According to DFT-r2SCAN, the Mg7BeGa16Si8As32 (211) surface (space group I-42m, no. 121) (remark: may be polar) has a surface energy γ of 0.9 J/m2. According to DFT-r2SCAN, the Y2In (11-20) surface (space group P63/mmc, no. 194) has a surface energy γ of 0.9 J/m2. At the r2SCAN+rVV10 level, the Hg8Cd3CrTe12 (111) surface (space group P1, no. 1) shows a surface energy γ of 0.3 J/m2. At the DFT-r2SCAN level, the ZnMnSi2O6 (010) surface (space group P21/c, no. 14) (remark: perhaps lowered by a distortion) shows a surface energy γ of 1.3 J/m2.